{"compound": "EuPtAs2", "space_group": "Cmcm, #63", "method": "PET-OMat-S (machine-learned potential)", "formation energy [eV per atom]": -0.86}
{"compound": "LaAu4Al3", "space_group": "P4/mmm, #123", "method": "PET-OMat-S (machine-learned potential)", "formation energy [eV per atom]": -0.58}
{"compound": "MgCu2SiSSe3", "space_group": "Cm, #8", "method": "MS2", "remark": "doubtful: it includes the strain energy of another functional's geometry", "formation energy [eV per atom]": -0.55}
{"compound": "Ga2SeTe2", "space_group": "R-3m, #166", "method": "LDA", "formation energy [eV per atom]": -0.22}
{"compound": "NaAg2PS4", "space_group": "I-42m, #121", "method": "PET-OMat-S (machine-learned potential)", "formation energy [eV per atom]": -0.44}
{"compound": "Mg2N", "space_group": "R-3m", "method": "rVV10", "formation energy [eV per atom]": -0.57}
{"compound": "Hf3ZrSb2As2", "space_group": "P-6m2, #187", "method": "PBEsol", "formation energy [eV per atom]": -0.90}
{"compound": "In6NPAs4", "space_group": "Pm, #6", "method": "r2SCAN", "formation energy [eV per atom]": -0.26}
{"compound": "BaAu3Ge", "space_group": "I4mm, #107", "method": "optB88-vdW", "remark": "doubtful: it includes the strain energy of another functional's geometry", "formation energy [eV per atom]": -0.57}
{"compound": "K2TiN2", "space_group": "P-3m1, #164", "method": "PBEsol", "formation energy [eV per atom]": -0.48}
{"compound": "YIn2Ga6", "space_group": "P6/mmm, #191", "method": "PET-OMat-S (machine-learned potential)", "formation energy [eV per atom]": -0.12}
{"compound": "In5AlAs6", "space_group": "Pm, #6", "method": "r2SCAN", "formation energy [eV per atom]": -0.42}